First-principles data

With r2SCAN meta-GGA, we obtain for the anti-phase boundary on the (111) plane in Cu3Pd [No. 221] (R = 1/2[1-10]) (remark: rough) a normal displacement across the fault (positive for expansion) of -0.01 angstrom.
Calculations on the antiphase boundary on (110) in SiC [F-43m] (after sliding sideways from the ideal structure, under 3% tensile strain along the plane's normal, counting the work against that constant stress) with r2SCAN meta-GGA yield a normal displacement across the fault (positive for expansion) of 0.106 angstrom.
With r2SCAN meta-GGA, we obtain for the inversion boundary (IDB* model) with (10-10) boundary plane in AlN [No. 186] a normal displacement across the fault (positive for expansion) of 0.031 angstrom.
Calculations on the intrinsic-type stacking fault on the (111) plane of Au [No. 225] (2% biaxial tensile strain in the plane) with r2SCAN meta-GGA (remark: rough) yield a normal displacement across the fault (positive for expansion) of 0.06 angstrom.
Calculations on the I1 stacking fault on (0001) in Zr [P63/mmc] (under 2% compressive biaxial strain in the plane) with r2SCAN meta-GGA (remark: rough) yield a normal displacement across the fault (positive for expansion) of 0.03 angstrom.
Calculations on the twinned slab bounded by two (111) twin boundaries three interplanar spacings apart in Al [No. 225] (for the two interfaces together) with r2SCAN meta-GGA (remark: rough) yield a normal displacement across the fault (positive for expansion) of 0.05 angstrom.
Calculations on the anti-phase boundary on the (110) plane in CdTe [No. 216] (laterally shifted from the ideal geometry, p = 2×10²⁰ cm⁻³) with r2SCAN meta-GGA yield a normal displacement across the fault (positive for expansion) of 0.12 angstrom.
With r2SCAN meta-GGA, we obtain for the intrinsic-type stacking fault on the (111) plane of InP [No. 216] (electron concentration 2×10²⁰ cm⁻³) a normal displacement across the fault (positive for expansion) of 0.01 angstrom.
With r2SCAN meta-GGA, we obtain for the CTB on (111) in ZnSe [No. 216] (rotational twin, free-electron concentration 10×10²⁰ cm⁻³) a normal displacement across the fault (positive for expansion) of 0.008 angstrom.
With r2SCAN meta-GGA, we obtain for the intrinsic-type stacking fault on the (111) plane of GaP [No. 216] (εzz = −3% (z ∥ plane normal), enthalpy at the corresponding fixed σzz) a normal displacement across the fault (positive for expansion) of 0.047 angstrom and a change in electron potential energy across the fault in the direction of the cation face of -0.013 eV.
Calculations on the T2-type planar fault (I3) lying on (0001) in Si [No. 194] with r2SCAN meta-GGA yield a normal displacement across the fault (positive for expansion) of -0.054 angstrom.
Calculations on the I2-type BSF on (0001) in ZnO [No. 186] with r2SCAN meta-GGA yield a normal displacement across the fault (positive for expansion) of 0.025 angstrom and a change in electron potential energy across the fault in the direction of the cation face of -0.168 eV.
Calculations on an intrinsic stacking fault (ISF) on the (111) plane of random zincblende GaAs0.25P0.75 (local composition same as the bulk alloy (unsegregated)) with r2SCAN meta-GGA yield an increase in separation across the fault, along the fault normal of 0.033 angstrom.
Calculations on the anti-phase boundary on the (110) plane in BN [No. 216] (after lateral sliding from ideal registry, at +3% strain along the plane normal, accounting for work done against the constant tensile load) with r2SCAN meta-GGA yield a normal displacement across the fault (positive for expansion) of 0.08 angstrom.
Calculations on the antiphase boundary on (110) in GaSb [F-43m] with r2SCAN meta-GGA yield a normal displacement across the fault (positive for expansion) of 0.016 angstrom.
Calculations on random bcc Mo0.75Ti0.25 at a shear displacement of b/2 on the (110) plane (b = 1/2[1-11]) (local composition same as the bulk alloy (unsegregated)) with r2SCAN meta-GGA (remark: rough) yield an increase in separation across the fault, along the fault normal of 0.19 angstrom.
Calculations on the I2 basal stacking fault on (0001) in an hcp Ru0.667Rh0.333 random solid solution (local composition same as the bulk alloy (unsegregated)) with r2SCAN meta-GGA (remark: rough) yield an increase in separation across the fault, along the fault normal of 0.08 angstrom.
With r2SCAN meta-GGA, we obtain for the (111) SISF in Ni3Si [No. 221] (R = 1/3[-1-12]) (remark: rough) a normal displacement across the fault (positive for expansion) of -0.01 angstrom.
Calculations on the I2-type BSF on (0001) in BeO [No. 186] with r2SCAN meta-GGA yield a normal displacement across the fault (positive for expansion) of 0.011 angstrom and a change in electron potential energy across the fault in the direction of the cation face of -0.266 eV.
With r2SCAN meta-GGA, we obtain for the inversion boundary (IDB* model) with (10-10) boundary plane in GaN [No. 186] (2% biaxial tensile strain in the plane) a normal displacement across the fault (positive for expansion) of 0.034 angstrom.
With r2SCAN meta-GGA, we obtain for the inversion domain boundary of the type IDB* on (10-10) in InN [P63mc] (with 2×10²⁰ free electrons per cm³) a normal displacement across the fault (positive for expansion) of 0.059 angstrom.
Calculations on the anti-phase boundary on the (112) plane in RuAl [No. 221] (displacement vector 1/2[11-1], after lateral displacement from the ideal structure) with r2SCAN meta-GGA (remark: rough) yield a normal displacement across the fault (positive for expansion) of 0.10 angstrom.
With r2SCAN meta-GGA, we obtain for random fcc Cu0.5Au0.5 alloy with an intrinsic stacking fault on (111) (local composition same as the bulk alloy (unsegregated)) (remark: rough) an increase in separation across the fault, along the fault normal of 0.03 angstrom.